With PBEsol, we obtain for the (11-20) surface of CdInPSe [R3m] (6.3 Å film) a surface energy σ of 0.54 J/m².
With PBEsol, we obtain for the (101) surface of SrCu4Sn2 [I4/mcm] (8.4 Å film) a surface energy σ of 1.04 J/m².
With PBEsol, we obtain for the WPt5Cu4 (110) surface [P4/mmm] (t_film = 3.9 Å) a surface energy σ of 2.34 J/m².
With WC, we obtain for the (10-10) surface of PdAuSb2 [P-3m1] (14.7 Å film) (remark: doubtful: it includes the strain energy of another functional's geometry) a surface energy σ of 0.66 J/m².
With HSE06, we obtain for the CsRbCd2P2 (11-20) surface [P-3m1] (t_film = 8.8 Å) a surface energy σ of 0.37 J/m².
Calculations on the Hf2ZrIrN (110) surface [Cmcm] (t_film = 6.2 Å) with PET-OMat-S (machine-learned potential) yield a surface energy σ of 1.81 J/m².
Calculations on the Ru2Pt3 (10-11) surface [R-3m] (t_film = 7.0 Å) with PBEsol yield a surface energy σ of 2.62 J/m².
Calculations on the Y4RuCu3 (110) surface [P4/mmm] (t_film = 9.6 Å) with PBEsol yield a surface energy σ of 1.26 J/m².
With EAM (force field), we obtain for the PtPd4Cu4 (001) surface [I4/mmm] (t_film = 5.6 Å) a surface energy σ of 1.72 J/m².
With PBEsol, we obtain for the TaNb4Mo5 (110) surface [P4/mmm] (t_film = 4.5 Å) a surface energy σ of 2.89 J/m².
With r2SCAN+D3(BJ)-ATM, we obtain for the Sn3P4 (11-20) surface [R-3m] (t_film = 10.2 Å) a surface energy σ of 0.64 J/m².
With rev-vdW-DF2, we obtain for the Au2Al (110) surface [Fm-3m] (t_film = 8.5 Å) (remark: doubtful: it includes the strain energy of another functional's geometry) a surface energy σ of 1.05 J/m².
With vdW-DF-cx, we obtain for the corundum-type divanadium trioxide (11-20) surface (t_film = 9.5 Å) (remark: doubtful: it includes the strain energy of another functional's geometry) a surface energy σ of 1.71 J/m².
With r²SCAN, we obtain for the (010) surface of Co6Ga5Al [Cmmm] (12.0 Å film) a surface energy σ of 1.66 J/m².
With HSE06, we obtain for the Ru2NiCuAl4 (100) surface [I4mm] (t_film = 6.0 Å) (remark: doubtful: it includes the strain energy of another functional's geometry) a surface energy σ of 2.13 J/m².
With PBEsol, we obtain for a (010) slab of GdF3 (gadolinium(III) fluoride) [Pnma] (t_film = 7.0 Å) a surface energy σ of 0.53 J/m².
Calculations on the (001) surface of YZn2Sn2 [Cmcm] (8.6 Å film) with PET-OMat-S (machine-learned potential) yield a surface energy σ of 0.73 J/m².
With r2SCAN+rVV10, we obtain for the Ag2GaBS4 (100) surface [I-4] (t_film = 5.5 Å) a surface energy σ of 0.72 J/m².
Calculations on the (010) surface of HfZr4CN4 [Imm2] (9.1 Å film) with optPBE-vdW (remark: doubtful: it includes the strain energy of another functional's geometry) yield a surface energy σ of 1.65 J/m².
With r²SCAN, we obtain for the (10-10) surface of TaFeGe [P-62m] (16.1 Å film) (remark: doubtful) a surface energy σ of 1.68 J/m².
With r²SCAN, we obtain for the (110) surface of PtAu3 [Pmmm] (9.3 Å film) a surface energy σ of 1.06 J/m².
Calculations on the PdNiSb (110) surface [F-43m] (t_film = 4.1 Å) with WC (remark: doubtful: it includes the strain energy of another functional's geometry) yield a surface energy σ of 1.36 J/m².
Calculations on the Al5PAsSb3 (11-20) surface [R3m] (t_film = 8.4 Å) with MACE-MPA-0 (machine-learned potential) yield a surface energy σ of 0.49 J/m².
Calculations on the La5Cu4Zn (110) surface [P4/mmm] (t_film = 7.6 Å) with HSE06 (remark: doubtful: it includes the strain energy of another functional's geometry) yield a surface energy σ of 0.83 J/m².
With vdW-DF, we obtain for the Sr3Ir2Ga4 (010) surface [C2/m] (t_film = 8.9 Å) (remark: doubtful: it includes the strain energy of another functional's geometry) a surface energy σ of 0.87 J/m².
With SevenNet-l3i5 (machine-learned potential), we obtain for the V10Co (001) surface [C2/m] (t_film = 11.1 Å) a surface energy σ of 3.19 J/m².
With r²SCAN, we obtain for the MnAl6Si2 (10-10) surface [P-62m] (t_film = 5.9 Å) a surface energy σ of 0.88 J/m².
With optB88-vdW, we obtain for the Ba6O5F (010) surface [C2/m] (t_film = 17.4 Å) (remark: doubtful: it includes the strain energy of another functional's geometry) a surface energy σ of 1.33 J/m².
Calculations on the Cu2ZnAl2 (100) surface [Pmmn] (t_film = 8.1 Å) with SevenNet-l3i5 (machine-learned potential) yield a surface energy σ of 1.14 J/m².
Calculations on the wolframite-type scandium orthoniobate (110) surface [P2/c] (t_film = 11.0 Å) with r²SCAN yield a surface energy σ of 1.53 J/m².
Calculations on the SrCu2In5 (001) surface [C2/m] (t_film = 4.0 Å) with r²SCAN yield a surface energy σ of 0.78 J/m².
Calculations on the Nb2Ru3Al (101) surface [P4/mmm] (t_film = 11.7 Å) with PET-OMat-S (machine-learned potential) yield a surface energy σ of 2.57 J/m².